Computed values

GGA-PBE run on beta-Cu2P2O7 finished: mean distance from the P site to its 4 nearest neighbours = 1.551 Å
GGA-PBEsol run on In2Ga3P5 in C2, #5 finished: mean distance from the P site to its 4 nearest neighbours = 2.432 Å
GGA-PBEsol run on Ga3Al3P2N4 in Cm, #8 finished: mean distance from the P site to its 4 nearest neighbours = 2.335 Å
r²SCAN run on InGaAlP3 in Cm finished: mean distance from the P site to its 4 nearest neighbours = 2.429 Å
GGA-PBEsol run on InGa5P3Sb3 in Cm, #8 finished: mean distance from the P site to its 4 nearest neighbours = 2.434 Å
GGA-PBE run on TaPO in P21/c, #14 finished: mean distance from the P site to its 4 nearest neighbours = 2.583 Å
r²SCAN run on In4GaPSb4 in Cm, #8 finished: mean distance from the P site to its 4 nearest neighbours = 2.561 Å
GGA-PBEsol run on In3Ga5P8 in Pm, #6 finished: mean distance from the P site to its 4 nearest neighbours = 2.427 Å
GGA-PBEsol run on Ga3AlP4 in Cm finished: mean distance from the P site to its 4 nearest neighbours = 2.359 Å
GGA-PBE run on InGa3Al2P6 in Cm, #8 finished: mean distance from the P site to its 4 nearest neighbours = 2.418 Å
GGA-PBEsol run on Ga2Al2N3P in Pm finished: mean distance from the P site to its 4 nearest neighbours = 2.243 Å
GGA-PBEsol run on InGa5Al2P8 in Cm, #8 finished: mean distance from the P site to its 4 nearest neighbours = 2.383 Å
GGA-PBE run on Ag3PO4 in C2/c finished: mean distance from the P site to its 4 nearest neighbours = 1.566 Å
GGA-PBEsol run on In3Ga3P4Sb2 in Cm finished: mean distance from the P site to its 4 nearest neighbours = 2.491 Å
GGA-PBEsol run on Ga4Al2P5Sb in Pm finished: mean distance from the P site to its 4 nearest neighbours = 2.381 Å
GGA-PBEsol run on monazite-type BiPO4 in P21/c finished: mean distance from the P site to its 4 nearest neighbours = 1.561 Å